DFT results

CoAsS (Pmn21, orthorhombic) (P21 starting geometry) was studied in PET-OMat-S (machine-learned potential), where its relative energy E_rel (reference: Pca21 structure) equals 9.70 meV per atom.